First-principles data

Crystal	Space group	Case	Functional	Remark	Result	expt.
clean Ru(0001) vs. SiOCH modelled as methylated a-SiO<sub>2</sub> with 2.8 Si-CH<sub>3</sub>/nm² and 1.4 OH/nm²	-	initial uptake of bis(ethylcyclopentadienyl)ruthenium after the inhibitor chlorotrimethylsilane (100 Pa; a full layer wherever it stays), precursor at 10 Pa	transition-state theory on r2SCAN+rVV10 (no better than guessing on published processes)	this method missed its lab check on sticking probabilities; first steps on ideal surfaces, not a film's selectivity; one patch of a glass that a learned potential made; the slab may have a lower form; this approach missed its lab check on selectivity; uptake on Ru(0001) may be too high; uptake on SiOCH may be too high	log10 of the relative uptake rate on Ru(0001) versus SiOCH at 250 °C 18.6; log10 of the relative uptake rate on Ru(0001) versus SiOCH at 350 °C 15.6	-
(111) slab in vacuum with 5 cation layers cleaved from bulk cubic ZrO<sub>2</sub> (space group P-43m)	-	at +1.5% biaxial strain, bare, held to its symmetry	one-shot HSE06 on r2SCAN+rVV10 orbitals and geometries	not checked against measurements	ΔE<sub>bulk</sub> of the parent crystal at the same strain vs. the strain-free m-phase (P21/c) 142.2 meV per cation	-
reaction Mo(PhEt)2* + O* → Mo(cyclo[C(CHCH3)CHCHCHCHCH])(PhEt)* + OH* on Mo(110) precovered with 9.1 O per nm²	-	1.75 nm² cell, PhEt: ethylbenzene	rev-vdW-DF2	this method missed its lab check on clean surfaces' barriers; includes a transfer of charge that depends on the cell, and is probably overstated	E<sub>act</sub> vs. separately adsorbed reactants 2.02 eV	-
gaseous ZrO(OH)	-	name: hydroxooxozirconium	ωB97M-V without VV10//ωB97X-D3(BJ)	-	permanent dipole moment 3.04 D	-
loss of one I ligand from Al(CH<sub>3</sub>CH(CH<sub>3</sub>)O)I2* to form Al(CH<sub>3</sub>CH(CH<sub>3</sub>)O)I* + I* on γ-TiAl(110) (Al-terminated)	-	-	rev-vdW-DF2	this method puts whole depositions too far uphill	energy change of the surface reaction, each species adsorbed on its own 0.16 eV	-
rock-salt ZrC	Fm-3m	r2SCAN structure	LAK	-	average Fermi velocity 7.09 ×10⁵ m/s	-
wurtzite-structure AlN containing 4.17 at.% beryllium and 4.17 at.% germanium relative to total cations	-	stress-free, one quasi-random Al44Be2Ge2N48 cell	r2SCAN+rVV10	-	crystal density 3.400 g cm⁻³; effective polar phonon frequency perpendicular to c 668 1/cm; effective polar phonon frequency (∥ c) 616 1/cm	-
amorphous SiO<sub>2</sub> with a surface concentration of 1.4 free –OH sites/nm²	-	etch step (*O)SiF3 + HF(g) → *OH + SiF4(g) (HF breaking the last Si-O back bond; once the site has reacted with 2 HF), at the Si that starts bonded to F at 1.56, F at 1.57, F at 1.58 and O at 1.59 Å, whose 1.59 Å bond breaks, 1.45 nm² cell	RPBE//r2SCAN+rVV10	r2SCAN+rVV10 missed its lab check on barriers; one patch of a glass that a learned potential made; one site of one small amorphous model; the surface is metastable, as it has a lower form	activation barrier relative to the adsorbed reactants 1.08 eV; energy of the transition state with respect to the infinitely separated reactants 1.12 eV; E<sub>a</sub>,rev (from adsorbed products) 1.04 eV; overall E<sub>a</sub> (max. rise from any state to a later one, incl. desorption) 1.12 eV	-
Cl at the Σ13 (510)[001] symmetric tilt grain boundary in fcc Cu	-	one solute atom per 0.98 nm²	r2SCAN	not checked against measurements	solute segregation energy at the fracture surface, lowest-energy site of both surfaces, relative to a substitutional site in bulk Cu (negative means attraction to the surface) -4.22 eV	-
gaseous CFI2	-	name: fluorodiiodomethyl radical	ωB97X-D3(BJ)	-	harmonic frequency 1 of 6 (lowest to highest) 122 1/cm; harmonic frequency 2 of 6 (lowest to highest) 282 1/cm; harmonic frequency 3 of 6 (lowest to highest) 318 1/cm; harmonic frequency 4 of 6 (lowest to highest) 386 1/cm; harmonic frequency 5 of 6 (lowest to highest) 800 1/cm; harmonic frequency 6 of 6 (lowest to highest) 1173 1/cm	-
dissociation of adsorbed SiH<sub>2</sub>F into SiH<sub>2</sub>* and F* on Si-terminated NbSi<sub>2</sub>(10-12)	-	-	harmonic transition-state theory on RPBE//rev-vdW-DF2	the surface itself rearranges	log10(k<sub>f</sub>/s⁻¹) at 200 °C 8.2; log10(k<sub>f</sub>/s⁻¹) at 300 °C 8.9; log10(k<sub>f</sub>/s⁻¹) at 400 °C 9.4; log10 k<sub>b</sub> (s⁻¹ per site, unit coverages) at 300 °C 8.2	-
gas-phase dissociative electron attachment e⁻ + TeHPh → TeH + Ph⁻	-	-	r2SCAN-D4//ωB97X-D3(BJ)	not checked against measurements	E<sub>th</sub> (thermochemical, 0 K) 1.60 eV	-
exchange reaction MoO<sub>2</sub>Br<sub>2</sub>(g) + Al(C<sub>2</sub>H<sub>5</sub>)<sub>3</sub>(g) → MoO<sub>2</sub>(C<sub>2</sub>H<sub>5</sub>)Br(g) + Al(C<sub>2</sub>H<sub>5</sub>)<sub>2</sub>Br(g)	-	-	PW6B95-D3(BJ)//ωB97X-D3(BJ)	not checked against measurements	enthalpy of reaction at 298 K -59.8 kJ mol⁻¹	-
rhombohedral Sb<sub>2</sub>Te<sub>3</sub>	-	indium atom occupying an antimony lattice site	HSE06	this charge state isn't settled	d<sub>NN</sub>(In–Te) at q = 0 2.94 Å; off-centre displacement of the In atom at charge 0 0.03 Å; d<sub>NN</sub>(In–Te) at q = -2 3.07 Å; off-centre displacement of the In atom at charge -2 0.05 Å	-
the gas-phase ligand exchange TiCl4 + Al(N(CH3)2)3 → Ti(N(CH3)2)Cl3 + Al(N(CH3)2)2Cl	-	-	collision theory for hard spheres 5 Å across	not checked against measurements; no saddle was found, and the real rate may be far lower; the pair may be trapped as a complex	upper bound on log10(k<sub>∞</sub>/cm³ molecule⁻¹ s⁻¹) at 100 °C -9.6; upper bound on log10(k<sub>∞</sub>/cm³ molecule⁻¹ s⁻¹) at 200 °C -9.6; upper bound on log10(k<sub>∞</sub>/cm³ molecule⁻¹ s⁻¹) at 300 °C -9.5; upper bound on log10(k<sub>∞</sub>/cm³ molecule⁻¹ s⁻¹) at 400 °C -9.5	-
Al1 Rh1	No. 221	V_Rh–H complex, H next to 1 Rh and 4 Al	r2SCAN	-	lowest of the three local vibrational mode energies of H (host atoms fixed) 89 meV; H LVM energy (middle of 3 modes, fixed host) 89 meV; highest vibrational mode energy ħω of H (host atoms fixed) 215 meV	-
Ru(chd)(CO)<sub>3</sub>/CH<sub>3</sub>OH thermal ALD process for Ru on Ru(0001)	-	doses: 10 Pa for 2 s then 100 Pa for 10 s, with 5 s purges, chd: 1,3-cyclohexadiene	a mean-field microkinetic model on RPBE//rev-vdW-DF2 (worse than guessing on published processes)	this model missed its lab check; the model has no sink for the precursor's carbon, so any that stays limits growth; unlimited, CVD-like growth from an endless supply of gas, with solid C favoured	net Ru atom uptake per ALD cycle at 400 °C 4400 atoms/nm²	-
amorphous In-Ga oxide (In:Ga = 3:1)	-	In atom (bonded to 5 O; to 6 O without the defect; 2.40 Å from the defect) at interstitial H (charge +1; as a hydroxyl; nearest metals In at 2.4 Å, Ga at 2.7 Å, In at 2.7 Å, In at 2.8 Å and In at 2.9 Å)	r2SCAN	such values missed their lab check, which had only other elements; a learned potential made the glass	¹¹⁵In quadrupole coupling C_Q (eQV_zz/h) -172 MHz; asymmetry η<sub>Q</sub> of the quadrupole coupling tensor 0.63	-
model 2 of the a-SiO<sub>2</sub>/a-InGaZnO<sub>4</sub> interface with a nearby oxygen vacancy	-	2.1 Å into the amorphous InGaZnO4 from interface 2	TASK	one site in one model; shallow levels aren't counted; a lower structure may be missing	Fermi-level-independent charge state in the band gap of amorphous InGaZnO<sub>4</sub> 2 e	-
one Ti atom on free-standing monolayer 1H-MoS2 with Nb in place of one Mo	-	where it lands, in a periodic sheet of 81 atoms	r2SCAN+rVV10	-	highest occupied eigenvalue aligned to the electrostatic vacuum potential on the atom's side -4.21 eV; ε<sub>LUMO</sub> relative to E<sub>vac</sub> on the atom's side -3.78 eV	-
HfO<sub>2</sub> with the monoclinic P21/c structure and 25% cationic substitution by Sn	-	stress-free, one quasi-random Hf24Sn8O64 cell	r2SCAN+rVV10	-	cell angle beta 97.9 deg; volume per cation 34.60 Å3	-
TaI<sub>2</sub>(a) + H(a) → TaI(a) + HI(a) on TaSi<sub>2</sub>(10-12) (Si-terminated)	-	-	r2SCAN+rVV10//rev-vdW-DF2	the same calculation in rev-vdW-DF2 missed its lab check; the surface itself rearranges	E<sub>act</sub> vs. separately adsorbed reactants 1.74 eV	-
substitutional Ca on the Al site at the 180° domain wall lying in the (11-20) plane of wurtzite AlN	-	the armchair inversion boundary, charge -1, one defect per 107 Å² of wall	HSE06 on r2SCAN+rVV10 geometries	not checked against measurements; uncorrected for its images' field, which can attract the wall	defect–domain-wall binding energy (positive = attractive) 0.042 eV; abs(E<sub>domain</sub> 1 − E<sub>domain</sub> 2) of the defect 0.000 eV	-
underdense amorphous InGaZnO<sub>4</sub> of density 5.24 g/cm³	-	O atom (bonded to 1 Ga and 3 Zn; 3.41 Å from the defect) at an O vacancy (charge +2; the missing O was bonded to 1 In, 1 Ga and 1 Zn; nearest metals In at 2.3 Å, Zn at 2.4 Å, Ga at 2.8 Å, In at 3.1 Å and Ga at 3.4 Å)	r2SCAN	not checked against measurements; a learned potential made the glass; without the cell's charged background, about 0.2 eV higher per unit of positive charge; with the core hole its sign may differ	initial-state ΔBE(O 1s) vs. the O mean in the defect-free film 0.02 eV; defect-induced initial-state shift in the O 1s binding energy of the same atom 0.01 eV	-
β-Si3N4	P63/m	C on Si's site next to a vacancy of N, charge 0, spin 1/2, on the N site with 3 Si at a mean 1.73 Å, about Cs symmetry, nucleus: Si with 4 N at 1.72 to 1.76 Å, 2.83 Å from the atom with the most spin, mean of 2 alike	PBEsol on HSE06 geometries	-	Voronoi spin population of the atom 0.019 electrons	-
SiH<sub>3</sub>CH<sub>3</sub>/RuSi(110) (CsCl-type, Ru/Si-terminated)	-	-	optB88-vdW//rev-vdW-DF2	the same calculation in rev-vdW-DF2 missed its lab check on binding energies	adsorption free energy in the harmonic approximation at 200 °C and 10 Pa -0.27 eV; adsorption free energy in the harmonic approximation at 300 °C and 10 Pa -0.03 eV; adsorption free energy in the harmonic approximation at 400 °C and 10 Pa 0.22 eV	-
gas-phase reaction Zn(N(CH3)2)(C2H5) → ZnH(N(CH3)2) + C2H4	-	-	r2SCAN-D4//PBE0-D3(BJ)	not checked against measurements	reaction enthalpy at 298 K 106.7 kJ mol⁻¹	-
monoclinic As2Se3	P21/c	Br on Se's site, on the 4e site with 2 As neighbours at a mean 2.43 Å, with the pure elements as reservoirs	r2SCAN+rVV10 with HSE06 band edges	not checked against measurements	defect formation energy at mid-gap 0.48 eV; favored charge state for the Fermi level at the gap center 1 e	-
the gas-phase ion-pair formation e⁻ + YCl3(AsH3) → YCl2(AsH3)⁺ + Cl⁻ + e⁻	-	-	PBE0-D3(BJ)//ωB97X-D3(BJ)	not checked against measurements	E<sub>th</sub> (thermochemical, 0 K) 7.71 eV	-
fluorite-type CoSi<sub>2</sub>	-	-	PBEsol	-	cell length a 5.312 Å	a = 5.356 Å (CaF2 structure, 298 K)
N1 Ti1	No. 225	argon in an interstitial position, another low site, Ar takes a site of N and pushes that atom out, Ar next to 4 N and 6 Ti, host N displaced off the lattice sites, 0.55 Å from the nearest ideal N site	RPBE on rescaled r2SCAN geometries	not checked against measurements; the small cell strains the interstitial, raising its energy	relative energy (above r2SCAN's most stable site, which has Ar next to 6 N and 6 Ti, host N displaced off the lattice sites; without zero-point energy) 0.21 eV	-
Al(CH<sub>3</sub>CH(CH<sub>2</sub>)CH<sub>3</sub>)F<sub>2</sub>* on Al/Co-terminated CoAl(110)	-	-	r2SCAN+rVV10//rev-vdW-DF2	the same calculation in rev-vdW-DF2 missed its lab check on binding energies; the slab's lower magnetic state isn't used	adsorption free energy in the harmonic approximation at 200 °C and 10 Pa -0.67 eV; adsorption free energy in the harmonic approximation at 300 °C and 10 Pa -0.38 eV; adsorption free energy in the harmonic approximation at 400 °C and 10 Pa -0.09 eV	-